{"formula": "zincblende GaAs", "sg": "F-43m", "case": "Ga_i, charge +1, atom: As with 5 Ga at 2.46 to 2.88 Å, 2.9 Å from the defect", "xc": "PBEsol ΔSCF on r2SCAN geometries", "remark": "such values missed their lab check; one k-point can split like atoms by about 0.3 eV", "core-level As 3d binding-energy shift (relative to the perfect crystal) [eV]": 0.26}
{"formula": "Al2O3 on the cation-terminated (001) face of In0.5Ga0.5As", "case": "As atom (bonded to 2 Ga at 2.44 to 2.48 Å and 2 In at 2.60 to 2.64 Å; 2.1 Å into the In0.5Ga0.5As from the interface) in a stack", "xc": "r2SCAN ΔSCF on HSE06 geometries", "remark": "atoms' shifts narrowly missed their lab check; one small model of the interface; the alloy is an ordered stand-in", "core-level As 3d binding-energy shift (relative to the mean line inside the In0.5Ga0.5As) [eV]": -0.29}
{"formula": "diamond cubic Si", "sg": "Fd-3m", "case": "As on Si's site next to interstitial N, charge 0, atom: As with 4 Si at 2.38 to 2.76 Å, part of the defect", "xc": "HSE06 ΔSCF on r2SCAN geometries", "remark": "such values missed their lab check; one k-point can split like atoms by about 0.3 eV", "core-level As 3d binding-energy shift (relative to As on Si's site at charge +1) [eV]": -1.08}
{"formula": "CuAu-I ordered In0.5Ga0.5As", "case": "Cu_Ga, In and Ga in alternate (001) planes (the real alloy is mostly random), charge -2, atom: As with 1 Cu at 2.39 Å, 1 Ga at 2.44 Å and 2 In at 2.59 Å, 2.4 Å from the defect", "xc": "PBEsol ΔSCF on r2SCAN geometries", "remark": "such values missed their lab check; one k-point can split like atoms by about 0.3 eV", "core-level As 3d binding-energy shift (relative to the perfect crystal) [eV]": -0.73}
{"formula": "alpha-quartz SiO2", "sg": "P3221", "case": "(Sn_Si–As_Si) defect complex, charge +1, atom: As with 4 O at 1.67 to 1.69 Å, part of the defect", "xc": "PBEsol ΔSCF on r2SCAN geometries", "remark": "such values missed their lab check", "core-level As 3d binding-energy shift (relative to As on Si's site at charge +1) [eV]": -0.29}